- ZnBi2Te4, two-dimensional crystal, +2.4% in-plane biaxial strain: PBE strain energy per atom 7.033 meV/atom, mean in-plane 2D stress (positive = tensile) 1.962 N/m
- LiEuIr (Pnma): PBE+U volume per atom 20.6 Å^3/atom
- RuNi2Al6 (P-3m1): PBEsol volume per atom 15.4 Å^3/atom
- rhombohedral Ga2AsBr (R3m), +1% equibiaxial strain in (0001), other strain components zero: rev-vdW-DF2 strain energy per atom 1.178 meV/atom, average in-plane stress (tensile positive) 0.803 GPa
- trigonal TiMoN2 (P3m1): PBE density of states N(E) averaged over approximately EF ± 0.4 eV 0.452 states/eV per atom, relative energy vs. the P-6m2 ordering with 12% heteroatomic pairs -0.447 meV/atom
- orthorhombic InGa2AlSb4 (Pmm2): PBEsol lattice parameter along the a axis 4.404 Å, lattice constant b 4.408 Å, unit-cell parameter c 12.44 Å, ρ_calc 5.283 g/cm3, mean nearest-neighbour distance 2.680 Å, shortest center-to-vertex distance in the Sb coordination polyhedron 2.659 Å
- rhombohedral CoRu3 (R-3m): PBE (remark: doubtful) density of states N(E) averaged over approximately EF ± 0.2 eV 1.382 states/eV per atom, mean magnitude of the group velocity on the Fermi surface 4.135 10⁵ m/s
- orthorhombic Pb3SnS2Se2 (Pmmm), ε_[100] = -1%, uniaxial: PBE strain energy per atom 0.527 meV/atom, longitudinal stress in uniaxial tension (+) or compression (−) -0.581 GPa
- monoclinic PtCoGeSi (P21/m): r²SCAN density of states N(E) averaged over approximately EF ± 0.2 eV 0.186 states/eV per atom
- CoNi3Al4 (Pm): PBE volume per atom 12.3 Å^3/atom
- tetragonal GaBiO2Te (I4mm): PBE density of states N(E) averaged over approximately EF ± 0.2 eV 0.212 states/eV per atom
- tetragonal SnSi3Ge4 (I-42m), [001], [110] shear strain component = +3.6%: GFN1-xTB (tight binding) lowest q = 0 optical phonon frequency ν_opt (minus sign if imaginary) 59.24 cm⁻¹
- Hf2N2O (Cm): PBEsol lattice parameter along the a axis 13.46 Å, lattice constant b 3.241 Å, unit-cell parameter c 8.112 Å, ρ_calc 11.46 g/cm3, mean nearest-neighbour distance 2.098 Å, lattice parameter β (conventional cell) 99.97 °
- rhombohedral Li2ZrWO6 (R3), (0001)-plane biaxial strain: -4.5%: GW (G0W0@PBEsol) theoretical energy gap 4.64 eV
- hexagonal SnGe (P63mc), pressure: 6 GPa: MS2 enthalpy relative to the Pmma phase -22.89 meV/atom
- rhombohedral Cs4TlNbBr12 (R-3m): optB88-vdW theoretical Eg (direct) 0.341 eV